DFT results

[r2SCAN] Mn3Ta6O11 (P-3m1): maximum magnetic moment on an individual atom = 4.14 μB, μ0M = 0.00 T, energy advantage of parallel spin alignment over the best alternative arrangement = -47 meV per magnetic atom
[a test of r²SCAN+U+rVV10's magnetic order (no splitting calculated)] CdNi2O4 (I4_1/amd): HSE06 mean altermagnetic band splitting = 0.000 eV